transition-state theory on r²SCAN+rVV10 run on bare (0001) face of ruthenium, bis(ethylcyclopentadienyl)ruthenium adsorbed on a full inhibitor layer of 3-hexyne (bound by hexyne → C6H9* + ½ H2; 3.2 per nm²), less one molecule per cell,, surface cell area 1.57 nm² (remark: not checked against measurements; with estimated vibrations) finished: activation energy for molecular desorption from the Arrhenius equation at 250 °C = 0.65 eV, log10 of the desorption prefactor of the molecularly adsorbed species in s⁻¹ at 250 °C = 18.2, log10 of the molecular desorption rate constant in s⁻¹ at 150 °C = 10.5, log10 of the molecular desorption rate constant in s⁻¹ at 250 °C = 12.0, log10 of the molecular desorption rate constant in s⁻¹ at 350 °C = 13.0
r²SCAN+rVV10 run on tetragonal (P42/nmc) ZrO2 with Gd on 6.25% of the cation sites and compensating vacancies on 1.56% of the O sites, clamped to the polar phase's (001) plane at +1% biaxial strain, in its own lowest orientation, one quasi-random Zr30Gd2O63 cell (remark: this method missed its lab check; functionals disagree widely) finished: average low-frequency dielectric constant at constant strain = 63.3, ε_⊥ at constant strain (4-fold axis in-plane) = 77.9, minimum principal value of the static relative permittivity tensor at fixed strain = 20.1, middle eigenvalue of the static dielectric tensor at fixed strain = 63.9, largest principal static ε_r at constant strain = 105.8
r²SCAN+rVV10 run on polar orthorhombic (space group No. 29) HfO₂ with Si on 6.25% of cation sites, the dopants arranged to fill adjacent cation planes normal to c in turn, σ = 0, Hf₃₀Si₂O₆₄ simulation cell, monodomain, direction 1 = longest axis, direction 3 = +P defined from the fluorite structure finished: clamped-ion piezoelectric constant e33 = 0.56 C/m², e33^int = -1.92 C/m², elastic constant C33 without internal-strain relaxation = 471 GPa
r²SCAN run on heavily phosphorus-doped 3C-SiC (F-43m) with 1.56% carbon-site substitution (7.6×10²⁰ cm⁻³), periodic neutral impurities, r2SCAN lattice of the undoped host, spin-orbit coupling neglected (remark: not checked against measurements) finished: free-electron count per dopant = 1
PBE0-D3(BJ)//ωB97X-D3(BJ) run on the gas-phase dissociative electron attachment e⁻ + Ir(allyl)(CO)2 → Ir(CO)2 + allyl⁻ (remark: not checked against measurements) finished: thermochemical reaction threshold ΔE(0 K) = 3.05 eV
GGA-PBEsol run on HfZrO₄ (Pc, No. 7), Ga interstitial (Gaᵢ), ordered alloy, lowest-energy configuration along the migration path (remark: a rival form or path lies close; not checked against measurements) finished: relaxation volume in charge state +3 with the Fermi level at the valence band maximum = 16.8 Å³, relaxation volume ΔV_rel of the +3 charge state, Fermi energy at the conduction band edge = 23.6 Å³
PBEsol ΔSCF on HSE06 geometries run on Si₃N₄/Al₀.₂₅Ga₀.₇₅N system (polar Al₀.₂₅Ga₀.₇₅N orientations), Si atom (bonded to 4 N at 1.70 to 1.87 Å; 3.1 Å from the defect's centre; 2.2 Å into the amorphous Si3N4 from the interface at the metal face (0001) of Al0.25Ga0.75N) at an N dangling bond (backed by two Si) (charge +1; 3.5 Å into the amorphous Si3N4 from the interface at the metal face (0001) of Al0.25Ga0.75N) in a stack (remark: atoms' shifts narrowly missed their lab check; one small model of the interface; the frozen core made Si's shifts 12% too large in test molecules) finished: change in the same atom's Si 2p binding energy on introducing the defect = 0.37 eV, initial-state term of ΔE_B(Si 2p) relative to the same atom in the defect-free model = 0.39 eV, core-hole screening contribution to the Si 2p shift with respect to the same atom in the absence of the defect = -0.02 eV
RPBE + transition-state theory with a kT/h prefactor run on near-interface oxygen vacancy in a-Al₂O₃/a-In₃GaZn₂O₈, 1.4 Å into the amorphous Al2O3 from interface 2, total charge 0, reaction: the O vacancy + H2 → 2 H on its cations (remark: one path at one site in one model; not checked against measurements) finished: base-10 logarithm of the reverse rate constant (s⁻¹) including zero-point energy at 125 °C = -11.9, base-10 logarithm of the reverse rate constant (s⁻¹) including zero-point energy at 400 °C = -1.5